PBEsol predicts that FeSi-type RuSi (P213) (-0.75% biaxial strain in the (001) plane) has a lowest optical phonon at the zone centre (negative if imaginary) of 163.3 cm⁻¹.
PET-OMat-S (machine-learned potential) predicts that ordered PbS0.75Se0.25 (Cmmm, orthorhombic) (under biaxial strain of +3% in the (001) plane, other dimensions fixed) has a lowest optical phonon at the zone centre (negative if imaginary) of -71.62 cm⁻¹.
MACE-MPA-0 (machine-learned potential) gives Ag1 Na3 O1 (Pm-3m, cubic) a lowest optical phonon at the zone centre (negative if imaginary) of 80.36 cm⁻¹.
GFN1-xTB (tight binding) predicts that Al4 As2 P1 Sb1 (Pm, monoclinic) (-0.75% equibiaxial strain in (010)) has a lowest optical phonon at the zone centre (negative if imaginary) of -34.49 cm⁻¹.
r²SCAN gives Pb3 Sn1 (C2/m, monoclinic) a lowest optical phonon at the zone centre (negative if imaginary) of 21.61 cm⁻¹.
r²SCAN gives magnesium titanate (R3m, rhombohedral) a lowest optical phonon at the zone centre (negative if imaginary) of -92.80 cm⁻¹.
PET-OMat-S (machine-learned potential) gives ordered Ge0.375Si0.625 (Pmm2, orthorhombic) (+1% equibiaxial strain in (001)) a lowest optical phonon at the zone centre (negative if imaginary) of 85.37 cm⁻¹.
PBEsol gives ZnIn2Se4 (I-4) (+2.25% biaxial strain in the (001) plane, other dimensions held) a lowest optical phonon at the zone centre (negative if imaginary) of 65.59 cm⁻¹.
MACE-MPA-0 (machine-learned potential) gives As2 Ga1 In2 Sb1 (P-3m1, trigonal) (-2.4% equibiaxial strain in (0001)) a lowest optical phonon at the zone centre (negative if imaginary) of 52.83 cm⁻¹.
MACE-MPA-0+D3(BJ) (machine-learned potential) predicts that ordered AlSb0.25P0.75 (P-43m, cubic) (+2% strain along the [001] axis, no transverse cell relaxation) has a lowest optical phonon at the zone centre (negative if imaginary) of 99.78 cm⁻¹.
MACE-MPA-0 (machine-learned potential) predicts that Ce1 Sb1 Sn2 Ti2 (P4mm, tetragonal) has a lowest optical phonon at the zone centre (negative if imaginary) of 34.16 cm⁻¹.
WC gives Ag2 Li1 Sb1 (Fm-3m, cubic) a lowest optical phonon at the zone centre (negative if imaginary) of 81.10 cm⁻¹.
PBE predicts that beta-cristobalite SiO2 (I-42d) (-0.5% biaxial strain in the (001) plane) has a lowest optical phonon at the zone centre (negative if imaginary) of 127.9 cm⁻¹, a mean electronic relative permittivity of 2.208, a long-wavelength refractive index (mean over directions) of 1.486 and a birefringence (extraordinary less ordinary index) of 0.007. In experiments on unstrained SiO2 (amorphous), the electronic permittivity is 2.13. In experiments on unstrained SiO2 (quartz (amethyst), P3121), the size of the birefringence is 0.009 (single crystal). In experiments on unstrained SiO2 (quartz, P3121), the refractive index is 1.544 (optical frequencies).
MACE-MPA-0 (machine-learned potential) gives Al5 C6 Ga5 P2 (P3m1, trigonal) a lowest optical phonon at the zone centre (negative if imaginary) of 38.57 cm⁻¹.
LDA gives tungsten disulfide (P63/mmc, hexagonal) (-2.4% equibiaxial strain in (0001)) a lowest optical phonon at the zone centre (negative if imaginary) of 29.49 cm⁻¹.
PBEsol+D3(BJ) predicts that rock-salt NaBr (Fm-3m) (+3% uniaxial strain along [001], other dimensions held) has a lowest optical phonon at the zone centre (negative if imaginary) of 122.0 cm⁻¹, a mean electronic relative permittivity of 2.974, a long-wavelength refractive index (mean over directions) of 1.724 and a birefringence (extraordinary less ordinary index) of 0.003. As measured, unstrained NaBr (B1, Fm-3m) has a refractive index of 1.6412 (at 589 nm). As measured, unstrained NaBr (rocksalt, Fm-3m) has an electronic permittivity of 2.6 (long-wavelength electronic).